1. W segregated at the Σ7 (21-30)[0001] symmetric tilt grain boundary in hcp Ru, X_Ru substitutional at the GB, distance to GB plane 0.8 Å, one X atom per 0.61 nm²: r²SCAN (remark: this method missed its lab check) segregation energy from a substitutional site in bulk Ru (negative if bound) -0.34 eV
2. Mo growth on Mo(110) by thermal ALD, half-cycle A: Mo(CO)6, half-cycle B: O2, doses: 10 Pa for 2 s then 100 Pa for 10 s, with 5 s purges: a mean-field microkinetic model on RPBE//rev-vdW-DF2 (worse than guessing on published processes) (remark: this model missed its lab check; the model has no sink for the precursor's carbon, so any that stays limits growth; saturation is unsure, as dense layers rebuild the surface; unlimited, CVD-like growth from an endless supply of gas, with solid Mo2C favoured) net Mo growth per cycle (200 °C) 110000 atoms/nm², net Mo growth per cycle (300 °C) 140000 atoms/nm², net Mo growth per cycle (400 °C) 88000 atoms/nm²
3. a-In2O3, O atom (bonded to 3 In; 3.03 Å from the defect) at interstitial H (charge -1; as H on metal; nearest metals In at 1.9 Å, In at 2.0 Å, In at 2.9 Å, In at 3.0 Å and In at 3.2 Å): HSE06 on r2SCAN geometries (remark: such values missed their lab check; a learned potential made the glass; usually not the lowest form at this charge) quadrupole coupling C_Q of ¹⁷O 6.19 MHz
4. amorphous indium zinc oxide with an atomic In:Zn ratio of 2:1, O atom (bonded to 4 In; 1.65 Å from the defect) at an O vacancy (charge +2; the missing O was bonded to 4 In; nearest metals In at 2.0 Å, In at 2.1 Å, In at 2.3 Å, In at 2.6 Å and In at 3.4 Å): r²SCAN (remark: such values missed their lab check; a learned potential made the glass) quadrupole coupling C_Q of ¹⁷O 2.44 MHz, field-gradient asymmetry η 0.63
5. isolated slab with 6 metal-atom layers built from bulk P42/nmc Hf0.5Zr0.5O2 in the (001) orientation, Miller indices referred to a 3.6 × 3.6 × 5.2 Å cell, alternating Hf and Zr planes, 2×1 supercell, clean surfaces: PBEsol on r2SCAN+rVV10 geometries (remark: not checked against measurements) energy of the crystal that it was cut from relative to the bulk monoclinic (P21/c) phase 106.7 meV per cation
6. CoSi2 [Fm-3m], Al on Co's site: r²SCAN (remark: not checked against measurements) formation energy relative to that of Al's most stable site (extreme Co-rich limit, where a native defect costs no energy) 1.74 eV, formation energy relative to that of Al's most stable site (extreme Si-rich limit, where a native defect costs no energy) 0.33 eV, formation energy relative to that of Al's most stable site (chemical potentials midway between their two extremes) 1.04 eV
7. amorphous indium gallium zinc oxide with an atomic ratio of In:Ga:Zn = 2:1:1, O atom (bonded to 2 In and 2 Zn; 2.76 Å from the defect) at interstitial H (charge -1; as a hydroxyl; nearest metals In at 2.6 Å, Zn at 2.6 Å, In at 2.6 Å, In at 2.6 Å and Zn at 2.7 Å): LAK on r2SCAN geometries (remark: such values missed their lab check; a learned potential made the glass; it may ionize in a larger cell; metals trap two of the electrons, and in HSE06 such forms are almost never as stable as charge +1; the sign means little, as η is near 1) quadrupole coupling C_Q of ¹⁷O 1.85 MHz
8. methylated amorphous SiO2 with 2.8 Si-CH3/nm² and 1.4 OH/nm² (model of SiOCH), hydridodimethylaluminium adsorbed, lateral cell area: 1.45 nm²: transition-state theory on optB88-vdW//r2SCAN+rVV10 (remark: not checked against measurements; one patch of a glass that a learned potential made; the slab may have a lower form) Arrhenius activation energy of molecular desorption (250 °C) 1.03 eV, log10 of the rate constant of molecular desorption in s⁻¹ (150 °C) 5.4, log10 of the rate constant of molecular desorption in s⁻¹ (250 °C) 7.8, log10 of the rate constant of molecular desorption in s⁻¹ (350 °C) 9.4, log10 of the rate constant of molecular desorption in s⁻¹ (450 °C) 10.5